Crystal  Space group  Case  Theory  Remark  Mean density of states in a window of roughly ±0.4 eV centred on EF [states/eV per atom]
trigonal PtSeTe  P3m1  Sb incorporated on the Te sublattice, doped with 11.1% antimony  r2SCAN  doubtful  0.265
cubic TaRu3  Pm-3m  -  rSCAN  -  1.058
TaWTi6C8  P2/m  -  PBE  -  0.262
tetragonal CoNiSn4  P4/mmm  -  PBE  -  0.505